Calculated properties

Q: What does DFT-r2SCAN give for monoclinic Hf2TiC2 (C2/m, No. 12)?
A: The net magnetization is 0.0 μB per atom.

Q: What does DFT-HSE06 give for Pb2As2S5 (P21)?
A: The theoretical energy gap is 2.3 eV.
When Pb2As2S5 (P21) is measured, the band gap is 1.39 eV.

Task: estimate the DFT-r2SCAN result for a neutral O vacancy in Cu2MoO5 (C2/m).
Answer: vacancy-induced change in total magnetic moment 0.00 μ_B

Task: estimate the DFT-r2SCAN result for rhombohedral Nb5Al2C3 (R-3m, No. 166).
Answer: incompressibility 201 GPa

Task: estimate the DFT-r2SCAN result for rhombohedral Nd2Fe4Ir13 (R3m, No. 160).
Answer: incompressibility 240 GPa

Task: estimate the DFT-r2SCAN result for monoclinic Pd6S(0 0 1) (P21/c, No. 14).
Answer: surface energy 1.3 J/m²

Task: estimate the G0W0@r2SCAN result for chalcopyrite MgSnAs2 (against: GaAs).
Answer: theoretical G₀W₀ gap 1.49 eV

Q: What does revTPSS give for V2GaC MAX phase?
A: The heat of formation is -0.6 eV per atom.

Task: estimate the DFT-r2SCAN result for orthorhombic Mn2CoGe3 (Cmmm, No. 65).
Answer: theoretical energy gap 0.0 eV

Q: What does PBEsol against the same mixture relaxed again give for Heusler Au2ZrIn (Fm-3m) (compare: mixture)?
A: The PBEsol decomposition energy ΔE_decomp (compound minus competing-phase mixture) is 10 meV atom⁻¹.

Q: What does r2SCAN+rVV10 give for triclinic LiHC2O2 (P-1, No. 2)?
A: The theoretical energy gap is 3.6 eV.

Q: What does DFT-r2SCAN give for hexagonal ZrIrSn(30-32) (P-62m, No. 189)?
A: The vacuum work function is 4.2 eV.